Within r²SCANh, La2InN3 (space group C2/c) is found to have a calculated smallest direct gap of 2.67 eV, a calculated Eg^SOC of 2.67 eV, a density ρ of 6.95 g/cm3 and an energy above the convex hull of competing phases of 44 meV atom⁻¹. 2H-MoS2 was studied in HSE06, where its calculated smallest direct gap equals 2.08 eV and its calculated Eg^SOC equals 1.46 eV. Within r2SCAN, the (001) surface plane of MoTc4Si3 (space group C2/m) is found to have a surface energy σ of 2.30 J m-2. Within r2SCAN, LuAlO3 (space group P63/mmc) is found to have a density ρ of 7.35 g/cm3, an energy above the convex hull of competing phases of 83 meV atom⁻¹ and a cohesive energy of 6.82 eV/atom. In experiments on LuAlO3 (perovskite, Pnma), the density is 8.3 g/cm³ (single crystal, Ce-activated). Within r2SCAN, the (110) surface plane of Sr2Pt (space group I4/mcm) is found to have a surface energy σ of 0.50 J m-2. Tl4BaS7 (space group Pmn21) was studied in r²SCAN+rVV10, where its bulk elastic modulus equals 28 GPa. CrHfSbO6 (space group P-31c) (temperature: 300) was studied in r²SCAN+U (remark: without scattering by spins), where its phonon thermal conductivity κph in the direction where it is highest, from the Boltzmann equation with r2SCAN+U at 300 K equals 20.50 W m-1 K-1, its directionally averaged isotopically pure lattice thermal conductivity κ_lat at 300 K from the Boltzmann transport equation with r²SCAN+U equals 20.52 W m-1 K-1, its BTE-calculated LTC along the a axis at 300 K using r2SCAN+U equals 20.28 W m-1 K-1, its κ_lat,b (300 K, BTE, r²SCAN+U) equals 20.28 W m-1 K-1 and its lattice thermal conductivity along the c axis at 300 K (BTE, r2SCAN+U) equals 20.50 W m-1 K-1. Within Boltzmann equation in PBEsol, Fe2Al2As2O9 (space group Pbam) (temperature: 300) (remark: without scattering by spins) is found to have an average lattice thermal conductivity at 300 K from the Boltzmann transport equation (PBEsol) of 7.68 W m-1 K-1, a smallest principal value of the PBEsol BTE lattice thermal conductivity tensor at 300 K of 5.06 W m-1 K-1 and a κL,max/κL,min at 300 K from the PBEsol phonon BTE of 1.95. ScAlO3 (space group R3m) (temperature: 300) was studied in r2SCAN, where its r2SCAN BTE lattice thermal conductivity along c at 300 K equals 18.57 W m-1 K-1. orthorhombic Bi2SiO5 (space group Cmc21) was studied in r2SCAN, where its shear modulus G equals 51 GPa and its Young's modulus of elasticity equals 125 GPa. LiMg2SbP (space group P21) was studied in rev-vdW-DF2, where its density ρ equals 3.20 g/cm3 and its energy above the convex hull of competing phases equals 99 meV atom⁻¹. Ca3Mo2O7 (space group Cc) was studied in r²SCAN+U, where its bulk elastic modulus equals 155 GPa.